DFT results

Task: estimate the DFT-PBEsol result for IrNi3 (Imm2).
Answer: density of states within about 0.4 eV of the Fermi level 1.601 states/eV per atom, spin polarisation near the Fermi level -32.82 % and largest spin moment on one atom 0.655 μB

Q: What does DFT-PBEsol give for BaPdRuGe₂ (I-4m2, no. 119)?
A: The density of states within about 0.4 eV of the Fermi level is 0.396 states/eV per atom.

Task: estimate the DFT-r2SCAN result for SrCuGaN (P4/nmm).
Answer: density of states within about 0.4 eV of the Fermi level 0.307 states/eV per atom

Q: What does rMS-RPBEl give for HfZrCoNi (Amm2, no. 38)?
A: The density of states within about 0.4 eV of the Fermi level is 0.768 states/eV per atom.

Q: What does BLYP give for Y₅C (R-3m, no. 166)?
A: The density of states within about 0.4 eV of the Fermi level is 1.251 states/eV per atom.

Q: What does OFR2 give for Cu3Au-type TiPt₃ (remark: doubtful: the average over energy may be far from the value at the Fermi level itself, and can even change the other way)?
A: The density of states within about 0.4 eV of the Fermi level is 0.689 states/eV per atom.

Task: estimate the DFT (LDA) result for Hf2ZnN (Cmcm).
Answer: density of states within about 0.4 eV of the Fermi level 0.406 states/eV per atom

Q: What does WC give for CoNiGa2 (P4/mmm) (1 + 1 superlattice)?
A: The density of states within about 0.4 eV of the Fermi level is 0.517 states/eV per atom.